gaseous AsMe2(OtBu), name: (tert-butoxy)dimethylarsine by ωB97M-V//ωB97X-D3(BJ) -> As 4p character of the orbital vacated on vertical ionization 44 %, O 2p character of the orbital vacated on vertical ionization 19 %, C 2p character of the orbital vacated on vertical ionization 15 %, As 4s character of the orbital vacated on vertical ionization 12 %, H 1s character of the orbital vacated on vertical ionization 6 %, √⟨r²⟩ of the orbital emptied upon vertical ionization 1.9 angstrom
hydrogen-passivated germanium (110) surface outside the reaction site, reaction Cl* + H* → HCl(g) (recombinative desorption) at two top atoms that face each other across a trough (Ge-Cl and Ge-H), cell cross-section 1.36 nm² parallel to the surface by r2SCAN+rVV10 (remark: not checked against measurements) -> reaction energy ΔE<sub>r</sub> to the isolated products 2.39 eV
an extra Y atom in silicon-rich hydrogenated amorphous silicon nitride (SiN:H) with 13% H, charge +3, Fermi level at mid-gap, mean over cells' lowest sites by r2SCAN (remark: not checked against measurements; the glass is a bond-switching model) -> E<sub>sol</sub> (ref. bulk Y) 1.23 eV, solution energy relative to a free yttrium atom -2.88 eV
β-gallium sesquioxide, hydrogen interstitial complexed with a calcium-on-gallium substitution, most stable configuration of each charge state by r2SCAN (remark: not checked against measurements) -> relaxation volume of the defect with charge 0 13.2 Å³, formation energy sensitivity to equibiaxial tensile strain in the (001) plane for the defect with charge 0, ∂E<sub>form</sub>/∂ε -257 meV/%, dE_f/dε (uniaxial stress ∥ [100], tensile ε > 0, q = 0) -81 meV/%
Ir-on-Ir(100) thermal ALD with the Ir(C<sub>2</sub>H<sub>4</sub>)<sub>2</sub>(acac) half-cycle followed by the HCOOH half-cycle, doses: 10 Pa for 2 s then 100 Pa for 10 s, with 5 s purges, acac: acetylacetonate by a mean-field microkinetic model on optB88-vdW//rev-vdW-DF2 (worse than guessing on published processes) (remark: this model missed its lab check; the precursor already loosens a ligand as it lands; the model has no sink for the precursor's carbon, so any that stays limits growth; no growth of Ir, with solid C favoured; that may be false, as this functional puts deposition too far uphill) -> net per-cycle Ir growth at 100 °C 0.00 atoms/nm², net per-cycle Ir growth at 200 °C 0.00 atoms/nm²
bare α-quartz SiO<sub>2</sub>(0001) reconstructed into surface Si–O–Si bridges, etch step (*O)2SiF2 + HF(g) → (*O)SiF3 + *OH (HF breaking the Si-O back bond; once the site has reacted with 2 HF), computational cell spanning 1.44 nm² in the surface plane by rev-vdW-DF2//r2SCAN+rVV10 (remark: r2SCAN+rVV10 missed its lab check on barriers) -> activation energy from the adsorbed state 0.79 eV, relative TS energy (separated reactants = 0) 0.56 eV, energy barrier for the reverse reaction 0.87 eV
amorphous InGaO_x (In/Ga = 2/1), In atom (bonded to 6 O at 2.13 to 2.30 Å), defect-free quenched configuration #5 by LAK on r2SCAN geometries (remark: such values missed their lab check, which had only other elements; a learned potential made the glass) -> ¹¹⁵In quadrupole coupling C_Q (eQV_zz/h) 180 MHz
ordered Hf<sub>0.5</sub>Zr<sub>0.5</sub>O<sub>2</sub> (Pc), scandium-on-hafnium substitution complexed with an aluminum-on-hafnium substitution, polar orthorhombic phase, Hf and Zr in alternate (001) planes, charge -1, spin 1/2, about C1 symmetry, nucleus: O with 1 Al at 1.91 Å, 1 Zr at 2.33 Å and 1 Sc at 2.58 Å, with the most spin by r2SCAN on HSE06 geometries (remark: this charge is never the stable one) -> ¹⁷O quadrupolar coupling constant C<sub>Q</sub> -11.5 MHz, local spin population from Voronoi analysis 0.714 electrons
intermediate in the aqueous cleavage of the Si-O bond of Si(OSiH3)2F-OSiH3 (a cluster model of SiO2) by water (helped by acetic acid), 3 further explicit waters, etchant at 1 mol/L, associative path; at this point: adduct by B3LYP-D4/C-PCM -> silicon–oxygen separation along the bond to the leaving group 1.664 angstrom
O vacancy with added H and F near the interface of monoclinic HfO2(001) on amorphous SiO2, at a depth of 0.2 Å in monoclinic HfO<sub>2</sub> from interface 1 by HSE06 (remark: one site in one model) -> net spin magnetic moment in charge state -1 1 μB, largest atomic Hirshfeld spin population, on Si, charge state -1 0.63 μB
fluorinated monoclinic HfO2(-111), with 18.3 F per nm², ligand transfer F* + TiCl4 → Cl* + TiFCl3, which hands Cl to a top Hf atom (originally bonded to 5 F and 3 O; already with 2 Cl in place of as many F; already 2.8 Å from its original site), 1.31 nm² cell by RPBE//r2SCAN+rVV10 (remark: not checked against measurements; the starting surface has a lower form; the surface is metastable, as it has a lower form) -> net reaction energy including product desorption, relative to the separated reactants 0.60 eV, reaction energy to the adsorbed products, referenced to the separated reactants, excluding desorption 2.27 eV, reaction energy from the separated reactants to the separated products, in the surface's lowest form found 0.06 eV
the aqueous cleavage of the Si-Si bond of SiH2-Si on an edge of a ten-atom cage cut from silicon and capped with H, as on a (100) face (a cluster model of silicon) by water (helped by NH3), 3 further explicit waters, etchant at 1 mol/L, direct path with no adduct by ωB97M-V/C-PCM//B3LYP-D4 (remark: this method missed its lab check) -> Gibbs energy change ΔG for forming the prereaction complex from the separated reactants at 25 °C 38.2 kJ mol⁻¹, Gibbs energy change ΔG at 25 °C on going from the separate reactants to the first transition state (in which Si–O forms, Si–Si breaks and H is transferred) 79.6 kJ mol⁻¹, Gibbs energy with respect to the infinitely separated reactants of the intermediate with the bond cleaved and a new group attached to the centre at 25 °C 61.3 kJ mol⁻¹, free energy of the hydrogen-transfer transition state TS2 with respect to the isolated reactants at 25 °C 75.4 kJ mol⁻¹, Gibbs free energy change from the separated reactants to the product complex at 25 °C -15.1 kJ mol⁻¹
amorphous In-Ga-Zn oxide (In:Ga:Zn = 3:1:2), O vacancy holding one H (charge 0; with one electron trapped on metals) by r2SCAN (remark: not checked against measurements; a learned potential made the glass; such forms are almost never the stable ones; most sites may ionize in a larger cell) -> standard deviation σ of the entire electron paramagnetic resonance spectrum due to indium, gallium and hydrogen hyperfine splittings, mean of 7 sites 369.2 mT, minimum standard deviation of the full EPR spectrum due to In, Ga and H hyperfine coupling among 7 sites 64.5 mT, greatest overall electron spin resonance rms line width due to In, Ga and H hyperfine structure among 7 sites 707.9 mT, 1σ scatter over 7 sites in the square root of the second central moment of the full ESR spectrum from In, Ga and H hyperfine splittings 299.1 mT
the gas-phase protolysis VOCl3 + CH3OH → VO(CH3O)Cl2 + HCl by transition-state theory with Eckart tunneling on PW6B95-D3(BJ)//ωB97X-D3(BJ) (remark: the same calculation in ωB97M-V missed its lab check on rates) -> common logarithm of the high-pressure limiting rate coefficient in cm³ molecule⁻¹ s⁻¹ at 100 °C -19.8, common logarithm of the high-pressure limiting rate coefficient in cm³ molecule⁻¹ s⁻¹ at 200 °C -18.6, common logarithm of the high-pressure limiting rate coefficient in cm³ molecule⁻¹ s⁻¹ at 300 °C -17.8, common logarithm of the high-pressure limiting rate coefficient in cm³ molecule⁻¹ s⁻¹ at 400 °C -17.2
MoSi<sub>2</sub> (moly disilicide) (I4/mmm), indium-on-silicon substitution by RPBE on r2SCAN geometries (remark: not checked against measurements; may not be converged with the cell's size) -> In impurity formation energy, referenced to bulk In and bulk Si 2.36 eV
B-Nb2O5 (C2/c), interstitial W by r2SCAN with HSE06 band edges (remark: a lower state may be missing; an unsure finite-size correction; the guest may have taken a host atom's site; such peaks were too low in GaN) -> peak emission energy E<sub>em</sub> for hole capture at charge +4 (if radiative) 1.61 eV